DFT results

[r²SCAN+rVV10] rhombohedral CsPCl6 (R-3m, no. 166): electron effective mass in the ab plane = 0.68 m0, c-axis electron effective mass = 5.8 m0
[r2SCAN] trigonal V2RuBaO8 (P-3, no. 147): electron effective mass in the ab plane = 4.1 m0
[r2SCAN] monoclinic Sr2CdB2O6 (C2/m, no. 12): effective mass of electrons at an angle of 10° to the crystallographic c axis = 0.37 m0, b-axis electron effective mass = 0.49 m0, me* at 10° from the (100) plane normal = 0.61 m0
[r2SCAN] rhombohedral Ba3NaSbO6 (R-3c, no. 167): electron effective mass in the ab plane = 0.51 m0, c-axis electron effective mass = 0.37 m0
[r2SCAN] monoclinic Pd3ZnNa4O8 (C2/m, no. 12): electron effective mass me* at 19° to [101] = 0.46 m0, electron effective mass me* at 19° to [10−1] = 0.87 m0, b-axis electron effective mass = 1.1 m0
[r2SCAN] tetragonal Na2RbPO4 (I-42m, no. 121): electron effective mass in the ab plane = 0.47 m0, c-axis electron effective mass = 0.52 m0
[r²SCAN+rVV10] triclinic C30H26Cu3N4O10 (P-1, no. 2): electron effective mass me* at 2° to [101] = 12 m0
[r2SCAN] trigonal Lu3FrF10 (P3m1, no. 156): electron effective mass in the ab plane = 0.51 m0, c-axis electron effective mass = 0.50 m0
[r2SCAN] monoclinic Er3LaS6 (P21/m, no. 11): b-axis electron effective mass = 0.43 m0, electron effective mass me* at 15° to [101] = 0.84 m0, electron effective mass me* at 16° to [10−1] = 1.4 m0
[r2SCAN] monoclinic Sr3In2P4O16 (P21/c, no. 14): b-axis electron effective mass = 0.47 m0, me* at 20° from the (100) plane normal = 0.52 m0, effective mass of electrons at an angle of 20° to the crystallographic c axis = 0.58 m0
[r²SCAN+rVV10] 6H-CdI2 (P-3m1, no. 164): electron effective mass in the ab plane = 0.45 m0, c-axis electron effective mass = 1.5 m0
[r²SCAN+rVV10] monoclinic BiNO6Se (C2/c, no. 15): me* at 8° from the (100) plane normal = 3.0 m0, b-axis electron effective mass = 3.5 m0, effective mass of electrons at an angle of 8° to the crystallographic c axis = 13 m0
[r2SCAN] orthorhombic Zn2AgF5 (Cmcm, no. 63): conduction-band effective mass along a = 0.44 m0, c-axis electron effective mass = 0.47 m0, b-axis electron effective mass = 0.51 m0
[r²SCAN+rVV10] Rb2CuHCl6 (I4/mmm): electron effective mass in the ab plane = 0.94 m0
[r²SCAN+U] triclinic V3MoP6O24 (P1, no. 1): electron effective mass me* (9° off the b-axis) = 5.9 m0, electron effective mass me* at 7° to [10−1] = 9.2 m0, me* at 25° from the (100) plane normal = 24 m0
[r2SCAN] orthorhombic PdLi2Se2 (Cmc21, no. 36): conduction-band effective mass along a = 0.24 m0, c-axis electron effective mass = 0.47 m0, b-axis electron effective mass = 2.9 m0
[r²SCAN+rVV10] monoclinic YErNa2Se4 (P2/m, no. 10): electron effective mass at 5° from the normal to the ab plane = 0.71 m0, electron mass transverse to that direction = 0.47 m0
[r²SCAN+rVV10] orthorhombic Nd2BaS4 (Pnma, no. 62): b-axis electron effective mass = 0.45 m0, c-axis electron effective mass = 0.58 m0, conduction-band effective mass along a = 0.85 m0
[r2SCAN] tetragonal BeBaAsH (P4/nmm, no. 129): electron effective mass in the ab plane = 0.34 m0, c-axis electron effective mass = 0.86 m0
[r²SCAN+rVV10] rhombohedral UFeBa3S6 (R-3c, no. 167): electron effective mass in the ab plane = 4.2 m0, c-axis electron effective mass = 1.2 m0
[r2SCAN] SrMg2MnSe4 (Cmcm): conduction-band effective mass along a = 0.84 m0, b-axis electron effective mass = 1.8 m0, c-axis electron effective mass = 2.0 m0
[r²SCAN+U] monoclinic CoCuAc2O6 (C2/m, no. 12): electron effective mass at 2° from the normal to the ab plane = 0.57 m0, b-axis electron effective mass = 0.58 m0, conduction-band effective mass at 2° from the a axis = 1.9 m0
[r²SCAN+rVV10] rhombohedral NbHS2 (R3m, no. 160): electron effective mass in the ab plane = 0.79 m0, c-axis electron effective mass = 0.77 m0
[r²SCAN+rVV10] Rb2PaPu2Se6 (C2/m): conduction-band effective mass along a = 13 m0, b-axis electron effective mass = 21 m0